First-principles data

Within HSE06+D3(BJ), a nanosheet of In₃Ga₅Se₄S₄ in Pm (2L) (remark: doubtful) is found to have a valence band maximum below the vacuum level of 6.1 eV.
Within HISS, Ca₃Ir₂Zn₃ in Cmcm is found to have a theoretical band-gap energy of 0.0 eV.
Within TM, CoCuAl₂ in Cmme is found to have a theoretical band-gap energy of 0.0 eV.
The (112̄0) surface of HfTa₃C₂As₂ in P3m1 (8.3 Å thin film) was studied in DFT-r2SCAN, where its workfunction equals 4.2 eV.